{"formula": "C12H10I3N2Sb", "sg": "P-1", "xc": "r2SCAN+rVV10", "ΔE_f [eV/atom]": -0.04}
{"formula": "FrCeAuTe3", "sg": "Cmcm", "xc": "r2SCAN+rVV10", "ΔE_f [eV/atom]": -1.13}
{"formula": "Hf3Pt12In", "sg": "P4/mmm", "xc": "r2SCAN", "ΔE_f [eV/atom]": -1.00}
{"formula": "Sc4PdCu2In", "sg": "R-3m", "xc": "r2SCAN", "ΔE_f [eV/atom]": -0.48}
{"formula": "intermetallic CaAu₁₁Al", "sg": "C2/m, monoclinic", "xc": "r2SCAN", "ΔE_f [eV/atom]": -0.28}
{"formula": "Li2CoBr4", "sg": "P2/m", "xc": "r2SCAN+U", "ΔE_f [eV/atom]": -1.29}
{"formula": "ZrRu₂IrB (zirconium ruthenium iridium boride)", "sg": "P4/mmm, tetragonal", "xc": "r2SCAN", "ΔE_f [eV/atom]": -0.64}
{"formula": "intermetallic PdPt₂Zn", "sg": "Cmmm, orthorhombic", "xc": "r2SCAN", "ΔE_f [eV/atom]": -0.35}
{"formula": "Ba3V4S13", "sg": "C2/c", "xc": "r2SCAN+rVV10", "ΔE_f [eV/atom]": -1.33}
{"formula": "Fe₂CoNiN (iron cobalt nickel nitride)", "sg": "P4/mmm, tetragonal", "xc": "r2SCAN", "ΔE_f [eV/atom]": -0.06}
{"formula": "Ag5(AsO4)F2", "sg": "Amm2", "xc": "r2SCAN", "ΔE_f [eV/atom]": -0.87}
{"formula": "KScP₂O₇", "sg": "P2₁/c, monoclinic", "xc": "r2SCAN", "ΔE_f [eV/atom]": -2.87}
{"formula": "La₂Bi₂O₇ (lanthanum bismuth oxide)", "sg": "P2₁, monoclinic", "xc": "r2SCAN", "ΔE_f [eV/atom]": -2.29}
{"formula": "Y₂CoP (yttrium cobalt phosphide)", "sg": "P2₁/m, monoclinic", "xc": "r2SCAN", "ΔE_f [eV/atom]": -0.85}
{"formula": "Sr₂NiPoO₆", "sg": "C2/m, monoclinic", "xc": "r2SCAN+U", "ΔE_f [eV/atom]": -1.99}
{"formula": "Hf₄AgN₂ (hafnium silver nitride)", "sg": "Cmcm, orthorhombic", "xc": "r2SCAN", "ΔE_f [eV/atom]": -1.12}
{"formula": "Pd₅AuTe (palladium gold telluride)", "sg": "P4/mmm, tetragonal", "xc": "r2SCAN", "ΔE_f [eV/atom]": -0.20}
{"formula": "LaCeBe26", "sg": "F432", "xc": "r2SCAN", "ΔE_f [eV/atom]": -0.15}
{"formula": "C₁₈H₃₀Br₂N₆O₈", "sg": "P1̄, triclinic", "xc": "r2SCAN+rVV10", "ΔE_f [eV/atom]": -0.39}
{"formula": "Ti2Ir3Al2", "sg": "R-3m", "xc": "r2SCAN", "ΔE_f [eV/atom]": -0.95}
{"formula": "intermetallic MgCu₂Ga₄", "sg": "C2/m, monoclinic", "xc": "r2SCAN", "ΔE_f [eV/atom]": -0.02}
{"formula": "intermetallic Nb₂Rh₃In₂", "sg": "R3̄m, rhombohedral", "xc": "r2SCAN", "ΔE_f [eV/atom]": -0.40}
{"formula": "intermetallic CaMgAg₄In₂", "sg": "R3̄m, rhombohedral", "xc": "r2SCAN", "ΔE_f [eV/atom]": -0.23}
{"formula": "GaTa₂F₁₁ (gallium tantalum fluoride)", "sg": "Ibam, orthorhombic", "xc": "r2SCAN", "ΔE_f [eV/atom]": -3.19}
{"formula": "Ag₂ZnAlS₄ (silver zinc aluminum sulfide)", "sg": "I4̄, tetragonal", "xc": "r2SCAN", "ΔE_f [eV/atom]": -0.65}
{"formula": "Ba2InAsTe5", "sg": "Cmc21", "xc": "r2SCAN+rVV10", "ΔE_f [eV/atom]": -1.06}
{"formula": "HfTiIrCu", "sg": "F-43m", "xc": "r2SCAN", "ΔE_f [eV/atom]": -0.55}
{"formula": "intermetallic TaNb₁₂Pd₃", "sg": "Pmmm, orthorhombic", "xc": "r2SCAN", "ΔE_f [eV/atom]": -0.13}
{"formula": "TiVMo2O6", "sg": "R3", "xc": "r2SCAN+U", "ΔE_f [eV/atom]": -2.39}
{"formula": "Y(OH)Se", "sg": "P21/m", "xc": "r2SCAN", "ΔE_f [eV/atom]": -2.19}
{"formula": "vivianite-type Mg₃(PO₄)₂·8H₂O", "xc": "r2SCAN+rVV10", "ΔE_f [eV/atom]": -1.73}
{"formula": "GaBrF", "sg": "P1̄, triclinic", "xc": "r2SCAN+rVV10", "ΔE_f [eV/atom]": -1.67}